With DFT-r2SCAN, we obtain for a Zn atom (bonded to 5 O; 2.33 Å from the defect) at interstitial H (charge +1; as a hydroxyl; nearest metals Zn at 2.3 Å, In at 2.6 Å, Ga at 2.6 Å, Zn at 2.7 Å and In at 3.0 Å) in amorphous InGaZnO4 (cooled at 270 K/ps) (remark: not checked against measurements; a learned potential made the glass; without the cell's charged background, about 0.2 eV higher per unit of positive charge; with the core hole its sign may differ) an initial-state chemical shift of the Zn 1s binding energy from its mean in the defect-free film of -0.26 eV and a defect-induced initial-state shift in the Zn 1s binding energy of the same atom of 0.10 eV.